SrPtGe3 (I4mm)
functional: LDA
atomic volume: 19.7 Å3/atom